* H$_{4}$Hg$_{2}$N$_{2}$BrCl (Pmm2): rev-vdW-DF2 shear modulus (VRH average) 9.64 GPa, modulus of elasticity (Hill average) 26.36 GPa, maximum phonon frequency at Γ (simulation cell) 3246 cm^-1, H$_{2}$HgNCl–H$_{2}$HgNBr mixing energy (Pmma endmembers as reference) 3.144 meV/atom, VRH Poisson's ratio 0.367, polycrystalline longitudinal sound velocity 2.837 km s⁻¹
* TiAu$_{2}$Zn$_{2}$ (Cmcm): PET-MAD-S 1.6 (machine-learned potential) shear modulus (VRH average) 28.41 GPa, modulus of elasticity (Hill average) 79.28 GPa, VRH Poisson's ratio 0.396, polycrystalline longitudinal sound velocity 3.709 km s⁻¹, transverse elastic wave velocity in the polycrystal 1.541 km s⁻¹, Debye characteristic temperature from elastic data 206.4 K
* Mn$_{9}$SiGe$_{2}$ (P-3m1): PET-OMat-S (machine-learned potential) shear modulus (VRH average) 69.28 GPa, modulus of elasticity (Hill average) 181.2 GPa, maximum phonon frequency at Γ (simulation cell) 346.8 cm^-1, Mn$_{3}$Ge–Mn$_{3}$Si mixing energy (Pm-3m endmembers as reference) 3.737 meV/atom, VRH Poisson's ratio 0.308, polycrystalline longitudinal sound velocity 5.707 km s⁻¹
* Li$_{2}$BaAsP (Fmm2): vdW-DF-cx shear modulus (VRH average) 38.98 GPa, modulus of elasticity (Hill average) 89.32 GPa, VRH Poisson's ratio 0.146, polycrystalline longitudinal sound velocity 4.811 km s⁻¹, transverse elastic wave velocity in the polycrystal 3.098 km s⁻¹, Debye characteristic temperature from elastic data 366.9 K
* BeCu$_{2}$Cl$_{4}$ (I-42m): PET-OMAD-S (machine-learned potential) shear modulus (VRH average) 13.06 GPa, modulus of elasticity (Hill average) 34.69 GPa, elastic constant C$_{11}$ 43.57 GPa, elastic constant C$_{12}$ 22.12 GPa, elastic constant C$_{13}$ 31.86 GPa, elastic constant C$_{33}$ 52.03 GPa
* Cs$_{2}$SnPbSe$_{6}$ (P1): PET-OMAD-S (machine-learned potential) shear modulus (VRH average) 7.24 GPa, modulus of elasticity (Hill average) 18.59 GPa, maximum phonon frequency at Γ (simulation cell) 238.4 cm^-1, VRH Poisson's ratio 0.284, polycrystalline longitudinal sound velocity 2.181 km s⁻¹, transverse elastic wave velocity in the polycrystal 1.198 km s⁻¹
* Fe$_{4}$CoSi (P4/mmm): MACE-MPA-0 (machine-learned potential) shear modulus (VRH average) 103.4 GPa, modulus of elasticity (Hill average) 266.4 GPa, elastic constant C$_{11}$ 296.9 GPa, elastic constant C$_{12}$ 163.7 GPa, elastic constant C$_{13}$ 169.3 GPa, elastic constant C$_{33}$ 289.6 GPa
* BaMnCoP$_{2}$ (I-4m2): PET-OMat-S (machine-learned potential) shear modulus (VRH average) 49.04 GPa, modulus of elasticity (Hill average) 122.0 GPa, elastic constant C$_{11}$ 160.1 GPa, elastic constant C$_{12}$ 46.55 GPa, elastic constant C$_{13}$ 46.34 GPa, elastic constant C$_{33}$ 120.8 GPa